Computed values

With HSE06, we obtain for TiPd4Ni3Ge4(001) surface (space group P-42m) (12.8 Å film) a magnetization M of 0.17 μB per atom.
Calculations on NbVO4 (space group Cmcm) with r²SCAN (remark: doubtful: two programs disagree under PBEsol) yield a VO2–NbO2 mixing energy (Cmcm endmembers as reference) of -95.84 meV/atom.
Calculations on the point defect As_i[0] in Y8As4PSe3 (space group R-3m) (32-atom cell, from the pure elements) with optPBE-vdW (remark: doubtful: it includes the strain energy of another functional's geometry) yield a formation energy E_f of 3.60 eV.
With r²SCAN, we obtain for the point defect Mg_Sr[0] (site 1 of 2) in Sr3Mg3Ga8 (space group C2/m) (28-atom cell, from the pure elements) a formation energy E_f of 2.13 eV.
With PBEsol, we obtain for the point defect Ir_Ta in rock salt TaC (1 in 16) a substitution energy of 4.55 eV.
With r²SCAN, we obtain for TiNiCuAl (space group Imm2) a length of lattice vector a of 4.179 Å, a b-axis lattice constant of 4.179 Å, a unit-cell parameter c of 5.906 Å, a volumetric mass density of 6.346 g/cc, a mean NN distance of 2.558 Å and a mean separation ⟨d⟩ between titanium and its 8 closest neighbors of 2.559 Å.
With r²SCAN, we obtain for Na substituting for Zr in AlB2-type ZrB2 (space group P6/mmm) (25% Na) a length of lattice vector a of 3.160 Å, a unit-cell parameter c of 3.590 Å, an average bond length at the dopant site (12 nearest neighbors) of 2.564 Å and a lattice volume change on a per-atom basis of 0.609 %.
Calculations on a neutral Sc-on-La antisite (site 1 of 2) in La3Y2ScTe6 (space group C2/m) (36-atom cell, from the pure elements) with LDA (remark: doubtful: it includes the strain energy of another functional's geometry) yield a formation energy E_f of 1.56 eV.